Ca2Rh2Mg (Immm) was studied in HSE06, where its calculated band-gap energy equals 0.00 eV.
Within PET-OMAD-S+D3(BJ) (machine-learned potential), Sc$_{2}$In$_{2}$GaN$_{5}$ (R3m, #160) (remark: without LO-TO splitting) is found to have an ω$_{max}$(Γ) of 639 cm-1.
Rb$_{2}$NaTiOF$_{5}$ (I4mm, #107) was studied in r2SCAN+D3(BJ), where its V/N equals 14.9 A^3/atom.
Within PBEsol, β-lithium aluminide ((110) in-plane biaxial strain of +2.25%, no out-of-plane cell relaxation) is found to have a DOS within ~0.2 eV of E$_{F}$ of 0.200 states/eV per atom, an average v$_{F}$ of 5.552 10⁵ m/s, an intraband plasma frequency ω$_{p}$ (isotropic average) of 3.148 eV, a direction-averaged ρλ of 30.80 10⁻¹⁶ Ω m², a strain energy of 5.932 meV atom⁻¹ and a direction-averaged in-plane stress σ$_{ip}$ (positive for tension) of 2.612 GPa.
Within r2SCAN+D3(BJ), GaI2 (C2/m) (remark: doubtful: it relaxed to a cell whose proportions differ from the given one's by over 8%) is found to have a formation energy from the elements of -0.77 eV atom⁻¹.
Within r2SCANh, AgZn$_{2}$InO$_{4}$ (I$\bar{4}$2m, #121) (-3% strain along [110], no Poisson relaxation) is found to have a calculated band-gap energy of 0.88 eV.
Ta$_{4}$W (R$\bar{3}$m, #166) (uniaxially strained by -1.5% along [11$\bar{2}$0]) was studied in HSE06 (remark: without LO-TO splitting), where its ω$_{max}$(Γ) equals 177 cm-1.
Within HSE06, ScGaN$_{2}$ (R$\bar{3}$m, #166) (uniaxially strained by -1% along [0001]) is found to have a calculated minimum direct band gap of 4.198 eV.